Computed values

atomic hydrogen incorporated interstitially just below the (111)-oriented Rh surface, least strongly bound atom of the H adlayer (14.2 nm⁻², 8 per cell), lowest-energy site at a depth of 2.15 to 4.3 Å, other adatoms remaining on the surface | RPBE on rescaled rev-vdW-DF2 geometries (remark: the same calculation in rev-vdW-DF2 missed its lab check on pure metals) | energy relative to H on the surface: 0.69 eV
HfO2 (polar orthorhombic, No. 29) doped with Al and V on 6.25% and 6.25% of the cation sites respectively, mechanically free, single Hf28Al2V2O64 SQS, monodomain, long axis as 1, polarization as 3, sign of P taken from the fluorite reference | PBEsol (remark: not checked against measurements) | elastic constant C44: 76 GPa | elastic constant C55: 37 GPa | elastic constant C66: 84 GPa
monoclinic (P21/c) Hf0.5Zr0.5O2 with Al on 6.25% of the cation sites and compensating vacancies on 1.56% of the O sites, clamped to the polar phase's (111) plane at +1% biaxial strain, in its own lowest orientation, one quasi-random Hf15Zr15Al2O63 cell | HSE06 on r2SCAN+rVV10 geometries (remark: not checked against measurements; the monoclinic phase is strongly distorted) | calculated band gap (counting any defect levels): 5.53 eV
pristine Ru(0001), reaction HfCl4 → HfCl3* + Cl* at a full inhibitor layer of thiophene (bound by thiophene → C4H4S*; 2.5 per nm²), supercell area 1.57 nm², p_gas = 10 Pa | transition-state theory on optB88-vdW//r2SCAN+rVV10 (remark: not checked against measurements; an unconfirmed saddle; the product can fall back, so it assumes a further step that takes 1 s; with estimated vibrations) | log10 of the net rate per site in s⁻¹, ignoring competing reactions (150 °C): -4.5 | log10 of the net rate per site in s⁻¹, ignoring competing reactions (250 °C): -6.2 | log10 of the net rate per site in s⁻¹, ignoring competing reactions (350 °C): -7.3
hydrogenated amorphous silicon carbide (a-SiC:H, 42 at.% H, Si40C44H60 cell), reaction Si-C + NH3 → Si-NH2 + H-C of one molecule with one Si-C bond, one representative site: d(Si–C) = 1.91 Å, attacked Si neighbors 4 C, leaving C neighbors 1 H + 3 Si, ∠Si–C–X = 107°, 111°, 115° from this bond | r2SCAN+rVV10 (remark: not checked against measurements; the glass is a bond-switching model) | energy of the molecule beside the bond before it reacts (relative to the free gas and the empty glass): 1.88 eV
surface reaction TiNCl(ads) → TiN(ads) + Cl(ads) on TiN(100) with mixed N/Ti termination | r2SCAN+rVV10//rev-vdW-DF2 (remark: the same calculation in rev-vdW-DF2 missed its lab check) | activation barrier from the adsorbed reactant: 1.37 eV
grain boundary diffusion of O along the Σ3(111)[1-10] symmetric tilt boundary of fcc Al | r2SCAN (remark: this method missed its lab check) | migration barrier of the interstitial O (along [1-10]): 0.97 eV | migration barrier of the interstitial O (along [11-2]): 0.97 eV
the gas-phase reaction SiMe3(NEtMe) → SiMe3(NHMe) + C2H4 | ωB97M(2)//PBE0-D3(BJ) (remark: not checked against measurements) | reaction enthalpy at 298 K: 77.6 kJ/mol
(0001) face of wurtzite-structure ZnO after hydroxylation, carrying 5.6 OH bridges per nm², Si atom (in C3H9Si; bonded to 3 C, and to O of the surface) of reacted SiMe3Cl (split into C3H9Si (on O) and Cl (on Zn)), 0.92 nm⁻² coverage | PBEsol ΔSCF on r2SCAN+rVV10 geometries (remark: its lab check passed, but had no case like this; the slab has an unscreened polarization field; the slab's own field lowers the top's lines by roughly 0.2 eV against the substrate's; other products may be lower) | core-level Si 2p3/2 binding energy (from the vacuum level of the adsorbate-free surface, calibrated to one measured line): 103.52 eV
OH-terminated amorphous HfO2 (6.7 OH nm⁻²), reaction O-H* + SiH4 → O-SiH3* + H2, supercell area 1.19 nm², p_gas = 10 Pa | transition-state theory on rev-vdW-DF2//r2SCAN+rVV10 (remark: this method missed its lab check on sticking probabilities; one patch of a glass that a learned potential made) | Arrhenius activation energy of the reaction from the adsorbed state (250 °C): 0.74 eV | log10 of the rate constant of the reaction from the adsorbed state in s⁻¹ (250 °C): 4.1 | log10 of the reverse rate constant in s⁻¹ (250 °C): 0.5 | log10 of the reaction probability per collision (250 °C): -8.1
ZnInGaO4 in R3m, As on In's site, ordered model, neutral, averaged over directions | r2SCAN + T-matrix and Boltzmann transport (remark: this method missed its lab check; the real, disordered material conducts heat much less well) | lattice thermal conductivity at 300 K (1e17 defects/cm³): 24.8 W/(m K) | lattice thermal conductivity at 300 K (1e18 defects/cm³): 24.7 W/(m K) | lattice thermal conductivity at 300 K (1e19 defects/cm³): 24.1 W/(m K) | lattice thermal conductivity at 300 K (1e20 defects/cm³): 20.7 W/(m K) | lattice thermal conductivity at 300 K (1e21 defects/cm³): 13.2 W/(m K)
gas-phase dissociative electron attachment e⁻ + SiMe(OSiH3) → Si(OSiH3)⁻ + CH3 | ωB97M-V//ωB97X-D3(BJ) (remark: not checked against measurements) | thermochemical threshold energy at 0 K: 2.57 eV
antipolar orthorhombic (Pbca) Hf0.5Zr0.5O2 with Al on 6.25% of the cation sites, compensating vacancies on 1.56% of the O sites and uncompensated vacancies on 3.12% of the O sites, stress-free, one quasi-random Hf15Zr15Al2O61 cell | HSE06 on r2SCAN+rVV10 geometries (remark: not checked against measurements) | highest filled level relative to the polar Pca21 phase's (aligned at the anions): 0.16 eV | lowest empty level relative to the polar Pca21 phase's (aligned at the anions): 0.08 eV
O2 adsorbed on Ge(100)-(2×1) with one OH and one H per dimer, all OH on the same side of the row, coverage 0.78 per nm², reacted: 2 of its O on 1 Ge, inserted into a surface bond, and in the surface 1 Ge-Ge bond opened | r2SCAN+rVV10 (remark: not checked against measurements; other products may be lower) | reactive adsorption energy from the gas (negative if exothermic): -1.54 eV
tetragonal (P42/nmc) Hf0.5Zr0.5O2 with Y on 6.25% of the cation sites, compensating vacancies on 1.56% of the O sites and uncompensated vacancies on 1.56% of the O sites, stress-free, one quasi-random Hf15Zr15Y2O62 cell | r2SCAN (remark: not checked against measurements; the tetragonal cell is distorted, and is tetragonal only on average) | shortest edge of the pseudocubic cell: 5.112 Å | middle edge of the pseudocubic cell: 5.113 Å | longest edge of the pseudocubic cell: 5.180 Å
Zr-substituted ZnO (P63mc, Zn-site dopant fraction 6.25%, dopant concentration 2.6×10²¹ cm⁻³), periodic neutral impurities, r2SCAN lattice of the undoped host, spin-orbit coupling neglected | LAK on r2SCAN geometries (remark: the same calculation in HSE06 missed its lab check) | calculated change in the band gap on doping (between the host-like band edges): -0.128 eV
Sr-Ti co-doped wurtzite AlN with 25% Sr and 25% Ti on the cation sites, fully relaxed, single Al24Sr12Ti12N48 SQS | LDA | static permittivity perpendicular to c (at fixed strain): 12.83 | static permittivity along c (at fixed strain): 16.45
substitutional F on the Se site in freestanding 1T-HfSe2 monolayer | HSE06 (remark: depends on the cell's size; a lower bound, as the guest's own compounds aren't counted; not checked against measurements) | formation energy when neutral (Hf-rich, with F from F2 gas): -4.22 eV | formation energy when neutral (Se-rich, with F from F2 gas): -1.90 eV
bixbyite In2O3 in Ia-3, Si on In's site, charge +1, on the In site with 6 O at 2.18 Å | r2SCAN | Bader charge of O (mean over 6 atoms 1.9 Å from the defect's centre): -1.40 e | Bader charge of In (mean over 6 atoms 3.3 Å from the defect's centre): 1.92 e | Bader charge of In (mean over 3 atoms 3.8 Å from the defect's centre): 1.93 e | Bader charge of O (mean over 6 atoms 4.0 Å from the defect's centre): -1.28 e
isolated neutral O–Y atom pair, lowest-energy state found, zero impact parameter, as a function of c.m. collision energy | scalar-relativistic LDA (remark: not checked against measurements) | distance of closest approach (at 1 eV): 1.284 Å | distance of closest approach (at 3 eV): 1.252 Å | distance of closest approach (at 10 eV): 1.167 Å | distance of closest approach (at 30 eV): 1.029 Å | distance of closest approach (at 100 eV): 0.835 Å | distance of closest approach (at 300 eV): 0.641 Å
FSG (SiOF) with 7 at.% F (modeled as Si36F8O68), reaction Si-F + H2O → Si-OH + HF of one molecule with one Si-F bond, attack at Si bearing 1 F and 3 O, leaving F attached to 1 Si, at one 1.58 Å bond selected for a low-energy TS | r2SCAN on r2SCAN+rVV10 geometries (remark: not checked against measurements; the glass is a bond-switching model) | energy of the molecule beside the bond before it reacts (relative to the free gas and the empty glass): 0.44 eV
reaction Lu(OH)2(g) + e⁻ → Lu(OH)⁺(g) + OH⁻(g) + e⁻ | r2SCAN-D4//ωB97X-D3(BJ) (remark: not checked against measurements) | thermochemical threshold energy at 0 K: 9.57 eV
carbon-doped oxide (SiCOH) with one CH3 per Si (amorphous Si22C22O33H66 model), reaction Si-CH3 + HF → Si-F + CH4 of one molecule with one Si-CH3 bond, attack at the Si of one SiO2C2 unit, 1.86 Å bond picked for low saddle-point energy, leaving C attached to 3 H and 1 Si at 110°, 111° and 112° to this bond | PBE0-D3(BJ) on r2SCAN+rVV10 geometries (remark: the same calculation in r2SCAN+rVV10 missed its lab check on reaction energies; the glass is a bond-switching model) | reaction energy (from the free gas and the empty glass, with the by-product removed to the gas, negative if favourable): -1.52 eV
β-ZrF4(100), reaction Zr* + 4 F* + CH4(g) → Zr vacancy + ZrF3(CH3)(g) + HF(g) at a top Zr atom (originally bonded to 6 F), 1.54 nm² cell | rev-vdW-DF2//r2SCAN+rVV10 (remark: r2SCAN+rVV10 missed its lab check on which materials etch) | overall reaction energy per atom removed: 4.90 eV